Calculated properties

Formula	Space group	System	Method	Remark	Result
the reaction HCOOH* → COOH* + H* on Rh(111) precovered with 9.9 F per nm²	-	1.01 nm² cell	harmonic transition-state theory on optB88-vdW//rev-vdW-DF2	the same calculation in rev-vdW-DF2 missed its lab check on clean surfaces' barriers; the barrier may be too high, as the path starts above the reactants' lowest state; any barrier to entering the layer is left out	log10 of the reaction probability per collision from the gas (300 °C, if the layer doesn't block it) -1.7
amorphous gallium-zinc oxide (1:2 Ga:Zn)	-	O atom (bonded to 1 Ga and 3 Zn at 1.88 to 2.20 Å), defect-free, quenched sample 3	r2SCAN with semicore states	such values missed their lab check; a learned potential made the glass	quadrupole coupling C_Q of ¹⁷O 2.86 MHz
HfSiO4	I41/amd	Sc on Hf's site, net spin 1 μB at charge 0 and 0 μB at charge -1	HISS	the same atoms are lower as another defect	mass-weighted displacement ΔQ between the charge states (0/-1) 3.03 amu^½ Å; largest displacement of an atom between the charge states (0/-1) 0.23 Å
plasma-free ALD of Mo3Si on the Si-terminated (110) face of Mo3Si with alternating Mo((CH3)3CN)2(N(CH3)2)2 and SiH3Cl pulses, Mo((CH3)3CN)2(N(CH3)2)2 first	-	doses: 10 Pa for 2 s then 100 Pa for 10 s, with 5 s purges	a mean-field microkinetic model on r2SCAN+rVV10//rev-vdW-DF2 (worse than guessing on published processes)	this model missed its lab check; growth from the precursor alone may be false; the model has no sink for the precursor's carbon, so any that stays limits growth; some by-products' volatility is assumed; saturation is unsure, as dense layers rebuild the surface; unlimited, CVD-like growth from an endless supply of gas, off the film's composition, with solid Si3N4 favoured; the precursor alone deposits more if its residues can form a compound	net Mo growth per cycle (400 °C) 1.6 atoms/nm²
2H-MoSe2	-	Mn-on-Mo substitution (Mn(Mo))	HSE06	a charge may not be stable; this method missed its lab check	lowest stable charge -3 e
CCHCHCHO adsorbed on Pt(111)	-	-	r2SCAN+rVV10//rev-vdW-DF2	the same calculation in rev-vdW-DF2 missed its lab check	formation energy (against CH4(g), H2O(g) and H2(g)) 4.94 eV
gas-phase reaction MoCp2 + Si(OH)2(OSiH3)2 → MoH(OSi(OH)(OSiH3)2)Cp2	-	second reactant: a molecular model of a geminal silanol; surface modeled: silica	r2SCAN-D4//ωB97X-D3(BJ)	not checked against measurements	activation enthalpy at 298 K (from separated reactants, singlet path) 4.8 kJ/mol
rutile TiO2	P4_2/mnm, No. 136	Fe-on-Ti substitution (Fe(Ti)), net spin 4 μB at charge 0 and 5 μB at charge -1	HISS	depends on the cell's size	mass-weighted displacement ΔQ between the charge states (0/-1) 2.41 amu^½ Å; largest displacement of an atom between the charge states (0/-1) 0.14 Å
fully H-terminated diamond (111), i.e. one H atop each top-layer C	-	ordered monolayer of the alkyne C20H38 (C-H* + R-C≡CH → C-CH=CHR*, R = octadecyl), 5.21 molecules per nm², 2 per cell	r2SCAN+rVV10 on rev-vdW-DF2 geometries	this kind of calculation missed its lab check; such changes were mostly too negative	change in work function on coating (the step in the vacuum level, with no band bending) -0.36 eV
amorphous BN with sp² bonding	-	reaction B-N + HCl → B-Cl + H-N of one molecule with one B-N bond, at the bond with the lowest transition state found	r2SCAN+rVV10	barely checked against measurements; the glass is a bond-switching model; probably about 0.2 eV too low, to judge by coupled cluster on molecules; the molecule may have easier ways to react	activation barrier (from the molecule's lowest state beside the bond) 0.02 eV
TaSi2	P6_222, No. 180	C40 structure, in shear on (11-20) along [0001], other stresses relaxed	r2SCAN	-	strain energy (at 1.4% shear strain) 1.3 meV/atom; strain energy (at 3.5% shear strain) 8.3 meV/atom; strain energy (at 7% shear strain) 32.8 meV/atom; strain energy (at 10.5% shear strain) 72.7 meV/atom; strain energy (at 14% shear strain) 126.5 meV/atom; strain energy (at 17.5% shear strain) 191.1 meV/atom
monoclinic ZrO2	P2_1/c, No. 14	Ti–Mg complex (Ti(Zr)–Mg(Zr)), in its lowest form at each charge	DD-r2SCAN	not checked against measurements	relaxation volume (charge -2, Fermi level at the valence band top) -2.3 Å³; relaxation volume (charge -2, Fermi level at the conduction band bottom) -2.9 Å³; slope of the formation energy with tensile biaxial strain in the (001) plane (charge -2, Fermi level at the valence band top) 69 meV/%; slope of the formation energy with tensile strain under uniaxial stress along [100] (charge -2, Fermi level at the valence band top) -62 meV/%
GaSb	F-43m, No. 216	in uniaxial strain normal to (100), lateral lattice held	PBEsol	not checked against measurements	ideal strength in uniaxial strain (first peak of the true stress) 12.8 GPa; engineering tensile strain at the peak stress 33 %
elementary step CH3N(CH2)CHCH* → CH3N(CH)CHCH* + H* at the Co/Si-terminated (110) surface of CoSi2	-	-	r2SCAN+rVV10//rev-vdW-DF2	the same calculation in rev-vdW-DF2 missed its lab check	activation barrier from the adsorbed reactant 0.54 eV
a shorted capacitor of polar (Pca21) ZrO2 (001) between W(110) electrodes	-	8 cation planes thick, bcc W strained to fit the film, abrupt single-domain model, polarization counted from cubic fluorite, with 1/2 N added for each outermost cation at its top interface, polarized away from the top interface	LDA on r2SCAN+rVV10 geometries	not checked against measurements	shift of the top interface's electron barrier from the stoichiometric interface's -0.08 eV
N diffusion along the coincidence-site-lattice interface between Mo(110) and β-Si3N4(0001)	-	matched at 15:2 surface cells, rotated by 19.5°, Si3N4 strained by 3.6% and 1.5%	PBEsol	the same calculation in r2SCAN missed its lab check; an idealized interface	activation energy including any defect formation (along [-111]) 2.70 eV; activation energy including any defect formation (along [1-12]) 2.31 eV; activation energy in the easiest direction minus the bulk's 1.51 eV; activation energy in the easiest direction minus the bulk's, plus the segregation energy -0.43 eV
diamond-cubic Ge	Fd-3m	N on Ge's site next to interstitial O, at the measured lattice, charge 0, spin 1/2, about C1 symmetry, nucleus: Ge with 4 Ge at 2.44 to 2.45 Å, 2.45 Å from the atom with the most spin	HSE06	rough, as it's sensitive to the k-mesh; the isotropic part lacks core polarization	principal ⁷³Ge hyperfine value (smallest in size) -0.26 MHz; principal ⁷³Ge hyperfine value (middle in size) -1.22 MHz; principal ⁷³Ge hyperfine value (largest in size) -6.98 MHz
amorphous Al2O3 on amorphous In3GaZn2O8	-	Al atom (bonded to 5 O at 1.85 to 1.93 Å; 2.3 Å from the defect's centre; 0.7 Å into the amorphous Al2O3 from the interface) at an O vacancy (charge 0; 0.4 Å into the amorphous Al2O3 from the interface) in a stack	HSE06 ΔSCF	atoms' shifts narrowly missed their lab check; one small model of the interface; the frozen core made Al's shifts 12% off in test molecules	core-level Al 2p binding-energy shift (relative to the mean line inside the amorphous Al2O3 without the defect) 0.51 eV
β-Si3N4(0001) with 6.0 NH2/nm² and 6.0 NH/nm²	-	band of the antisymmetric N-H stretch of NH2 bonded to Hf (the lower in wavenumber of 2 such; one mode per cell) at the reacting site after the step N-H* + N-Hf(NH2)3* → (N)2Hf(NH2)2* + NH3 (earlier: HfCl4 binds at N-H and loses Cl as HCl, then NH3 replaces the grafted group's Cl with NH2, releasing HCl (three times)), 1.5 nm² cell	PBEsol	not checked against measurements; the product may have lower forms; rough, from few k-points	infrared intensity (per cell, summed over both in-plane directions) 0.7 km/mol
OH⁻-induced splitting of the Si–N bond of the water-solvated silicon nitride cluster SiF3-N(SiH3)2	-	4 further explicit waters, etchant at 1 mol/L, associative path	r2SCAN-D4/SMD//B3LYP-D4	this method missed its lab check; ωB97M-V's Si-N barriers are far below those from measured etch rates	Gibbs energy barrier at 25 °C (largest rise from the reactants or any minimum reached first) 68.1 kJ/mol; log10 of the Eyring rate per bond in s⁻¹ (25 °C, 1 mol/L of etchant) 0.9
Ga2O3 in the amorphous state	-	12 O atoms (those within 4 Å of the defect) at an O vacancy (charge +2; the missing O was bonded to 2 Ga; nearest metals Ga at 2.5 Å, Ga at 2.9 Å, Ga at 3.2 Å, Ga at 3.4 Å and Ga at 3.6 Å)	r2SCAN	not checked against measurements; a learned potential made the glass; includes a lasting rearrangement of the glass; without the cell's charged background, about 0.2 eV higher per unit of positive charge	mean initial-state O 1s binding-energy shift (relative to the same atoms without the defect) 0.08 eV
CdI2-type HfS2	-	Na-on-Hf substitution (Na(Hf)), with the pure elements as reservoirs	r2SCAN+rVV10 with HSE06 band edges	not checked against measurements	formation energy with Fermi level in mid gap 5.02 eV; most stable charge with Fermi level in mid gap -3 e
gas-phase oxidative addition RhCp(CO) + HBr → RhHCpBr(CO)	-	-	ωB97M-V//ωB97X-D3(BJ)	this method missed its lab check on transition metals' reaction enthalpies	reaction enthalpy at 298 K -182.6 kJ/mol; Gibbs energy of reaction at 100 °C and 1 bar -125.4 kJ/mol; Gibbs energy of reaction at 200 °C and 1 bar -109.6 kJ/mol; Gibbs energy of reaction at 300 °C and 1 bar -93.8 kJ/mol; Gibbs energy of reaction at 400 °C and 1 bar -78.0 kJ/mol
amorphous In-Ga-Zn oxide (In:Ga:Zn = 1:4:1)	-	O atom (neighbours Ga at 1.85 Å (which has 4 O), Ga at 1.98 Å (5 O), In at 2.20 Å (6 O), Zn at 2.24 Å (5 O)), defect-free, quenched sample 3, 1 eV broadening, energy scale calibrated to ZnO's measured peak	r2SCAN with a full core hole	such values missed their lab check; a learned potential made the glass	onset of the O K-edge absorption (where the cross-section reaches 0.25 Mb) 532.93 eV; centroid of the O K-edge absorption (over 528 to 548 eV) 538.47 eV; peak energy of the O K-edge absorption (1st of 2 peaks) 535.1 eV; peak energy of the O K-edge absorption (2nd of 2 peaks) 546.6 eV